Compound  Space group  System  Functional  Remark  Result
reaction cyclo[CCCHCHCH]* → CHCHCHCC* on Al-terminated RuAl(100) precovered with 5.6 Cl per nm²  -  1.07 nm² of surface per periodic cell  harmonic transition-state theory on RPBE//rev-vdW-DF2  the surface itself rearranges; the search may have missed a lower arrangement of the layer  log10(k_−1/s⁻¹), reverse step, T = 300 °C 8.2
amorphous InGaZnO_x (In/Ga/Zn molar ratio 5/1/3)  -  O atom (of a hydroxyl; neighbours Zn at 2.25 Å (which has 5 O), In at 2.33 Å (6 O), In at 2.48 Å (5 O); H at 0.969 Å; 0.97 Å from the defect) at interstitial H (charge +1; as a hydroxyl; nearest metals Zn at 2.6 Å, In at 2.8 Å, Zn at 2.8 Å, In at 2.9 Å and Ga at 3.0 Å)  r²SCAN ΔSCF  a learned potential made the glass; includes a lasting rearrangement of the glass; without the cell's charged background, about 0.2 eV higher per unit of positive charge  O 1s core-level binding energy shift relative to the O average in the defect-free film 1.17 eV
Sc3P  Pnma  r2SCAN structure, axes c < a < b  LAK  -  areal ballistic conductance for transport normal to the (001) plane 0.0888 ×10¹⁵ S/m²; areal ballistic conductance for transport normal to the (100) plane 0.100 ×10¹⁵ S/m²; areal ballistic conductance for transport normal to the (010) plane 0.150 ×10¹⁵ S/m²; areal ballistic conductance for transport normal to the (110) plane 0.123 ×10¹⁵ S/m²; areal ballistic conductance for transport normal to the (101) plane 0.0977 ×10¹⁵ S/m²; areal ballistic conductance for transport normal to the (011) plane 0.118 ×10¹⁵ S/m²
adsorbate-free TiN(100)  -  ordered monolayer of the alkyne C14H26 (R-C≡CH → RCC* + ½ H2, R = dodecyl), coverage 3.74 molecules nm⁻², 1 per surface cell  optB88-vdW on rev-vdW-DF2 geometries  not checked against measurements  energy change per molecule on reaction of the gas with the uncoated surface (negative if energy is released) -1.75 eV
reaction SiCH3* + H* → CH4* + Si* on Ru/Si-terminated CsCl-type RuSi(110)  -  -  r²SCAN+rVV10//rev-vdW-DF2  the same calculation in rev-vdW-DF2 missed its lab check  activation barrier with respect to the separately adsorbed reactants 2.65 eV
wurtzite ZnO doped with 25% Ca on the cation sites  -  σ = 0, Zn36Ca12O48 SQS (one configuration), lowest path found for P reversal of 48 f.u., no constraint on the path  HSE06 on r²SCAN+rVV10 geometries  -  theoretical band gap E_g (at the transition state) 3.2 eV
amorphous InGaZnO4 cooled from the melt at 3 K/ps  -  O atom (bonded to 1 In, 1 Ga and 1 Zn at 1.83 to 2.06 Å), quenched structure 5, no defects  r²SCAN with semicore states  such values missed their lab check; a learned potential made the glass  ¹⁷O QCC (C_Q) 5.02 MHz
the gas-phase dissociative ionization e⁻ + SiF(OMe)2 → Si(OMe)2⁺ + F + 2 e⁻  -  -  B2GP-PLYP-D3(BJ)//ωB97X-D3(BJ)  not checked against measurements  thermochemical threshold at 0 K 12.96 eV
gallium arsenide  #216  He interstitial at the (111) coherent twin boundary, rotation twin, q = 0  r²SCAN (VASP)  not checked against measurements  ΔE_seg, most favourable site in the fault, negative values favouring segregation -0.192 eV
calcium-doped o-HfO2 (Pbcn), dopant content 3.12% of cation sites, compensating oxygen-vacancy content 1.56% of oxygen sites  -  zero stress, one Hf31CaO63 special quasirandom structure (SQS)  HSE06 on r²SCAN+rVV10 geometries  not checked against measurements  top of the occupied states relative to that of the polar Pca2_1 phase, anion-aligned -0.29 eV; conduction-band-minimum shift from the polar Pca21 phase's value, anion-aligned -0.20 eV
the reaction WO((CH3)3CN)* → W((CH3)3CN)* + O* on W(110)  -  -  optB88-vdW//rev-vdW-DF2  the same calculation in rev-vdW-DF2 missed its lab check; the saddle has no imaginary mode on a rigid slab; the barrier may be too low, as DFT didn't follow the whole path  energy barrier for the surface reaction from the adsorbed initial state 1.08 eV
6-cation-layer rutile (P42/mnm) SnO2(101) slab in vacuum  -  1 NH3(ads) per side per cell, cell area 27 Å²  r²SCAN+rVV10  the same calculation in HSE06 missed its lab check; sensitive to the arrangement of H; the k-mesh can miss a band edge  ionization energy from the bulk VBM averaged over both surfaces 5.32 eV
dangling orbital on indium coordinated by two P and one O in the vicinity of the interface that Al2O3 forms with the In-terminated (001) surface of InP  -  0.4 Å into the InP from interface 2, the lower cation-terminated (001) face of InP against Al2O3, total charge 0, reaction: In-H → bare In + H in a nearby bond  HSE06 + transition-state theory with a kT/h prefactor  one path at one site in one model; the bonds that change differ from those named; the products have a lower arrangement; not checked against measurements  log10 of the backward rate constant in s⁻¹, including ZPE correction, at 125 °C 3.0; log10 of the backward rate constant in s⁻¹, including ZPE correction, at 400 °C 7.3
amorphous In-Ga-Zn oxide (In:Ga:Zn = 1:2:1)  -  O atom (bonded to 3 Ga; 2.97 Å from the defect) at an O vacancy holding two H (charge 0; as two H on metals; the missing O was bonded to 1 In, 2 Ga and 1 Zn; nearest metals Ga at 1.8 Å, Ga at 2.1 Å, In at 2.1 Å, Zn at 2.6 Å and Zn at 3.6 Å)  HSE06 on r²SCAN geometries  such values missed their lab check; a learned potential made the glass  ¹⁷O QCC (C_Q) 5.91 MHz
bare copper(111)  -  inhibitor layer of thiophene (bound by thiophene → C4H3S* + ½ H2), cell footprint 1.48 nm²  RPBE//r²SCAN+rVV10  r2SCAN+rVV10 missed its lab check on layers' densities and losses  reaction energy per added molecule from 0 to 0.7 per nm² 1.12 eV; reaction energy per added molecule from 0.7 to 1.3 per nm² 1.03 eV; reaction energy per added molecule from 1.3 to 2 per nm² 1.14 eV; reaction energy per added molecule from 2 to 2.7 per nm² 1.13 eV; reaction energy per added molecule from 2.7 to 3.4 per nm² 1.20 eV; reaction energy per added molecule from 3.4 to 4 per nm² 1.42 eV
Co6 cluster adsorbed on clean RuO2(110)  -  lowest-energy geometry found, no chemical reaction with the support  r²SCAN+rVV10  this method missed its lab check; rests on an intact structure that is metastable against reacting with the surface; the slab's magnetism may be an artefact  fragmentation energy, N → 4 + 2 atoms, both fragments adsorbed 0.94 eV; fragmentation energy, N → 3 + 3 atoms, both fragments adsorbed 1.28 eV